Computed values

Compound, Space group, Case, Functional, Remark, Result
Ir2Rh2Cu, Cm, -, PET-OMat-S (machine-learned potential), -, elastic Debye temperature 388.0 K
orthorhombic HfZrZnGa, #22, -, DFT-PBEsol, -, theoretical band gap 0.00 eV
orthorhombic ordered Ge₀.₅Si₄.₅C, #25, -, DFT-r2SCAN, -, density of states within about 0.4 eV of the Fermi level 0.043 states/eV per atom
BaMgGa3, F222, -, OFR2, -, theoretical band gap 0.00 eV
Ca3In6BiSb2, C2/m, -, TM, doubtful: it includes the strain energy of another functional's geometry, formation energy -0.44 eV/atom
NbRh3, Pm-3m, -3% biaxial strain in the (110) plane, DFT-r2SCAN, -, "density of states within about 0.2 eV of the Fermi level 0.514 states/eV per atom; mean Fermi velocity 5.632 10⁵ m/s; energy relative to the unstrained cell 49.14 meV/atom; mean in-plane stress, positive in tension -18.78 GPa"
InGaTe2, P3m1, -, HSE12s, -, theoretical band gap 0.96 eV
monoclinic VMoSi₃Ge, #8, biaxially strained by +3% in the (100) plane, r2SCAN+SOC, -, volume 14.1 Å³/atom
monoclinic CuAgCdSiS₂Te₂, #5, -, HISS, -, theoretical smallest direct gap 1.580 eV
cubic PtGaGe, #216, -, rSCAN, -, volume 17.7 Å³/atom
orthorhombic AuPt, #59, -, DFT-PBEsol, -, "density of states within about 0.2 eV of the Fermi level 0.962 states/eV per atom; mean Fermi velocity 3.646 10⁵ m/s; Drude plasma energy (mean over directions) 6.060 eV; resistivity times mean free path, ρλ (mean over directions) 7.501 10⁻¹⁶ Ω m²"
TiNiGe half-Heusler, -, -, DFT (LDA), -, volume 14.2 Å³/atom
orthorhombic HfTaNb, #74, with the lattice vectors of HfTaW, DFT-r2SCAN, -, theoretical band gap 0.00 eV
MoVTe4, P-6m2, -, PBEsol+SOC, -, "largest spin moment on one atom 0.899 μB; largest orbital moment on one atom, in size 0.003 μB"
monoclinic YScO₄, #8, -, DFT-PBEsol, -, lowest optical phonon at the zone centre (negative if imaginary) 163.8 cm⁻¹
rhombohedral BaRh₂Cu, #166, -, DFT-HSE06, without LO-TO splitting, highest zone-center phonon 227 cm-1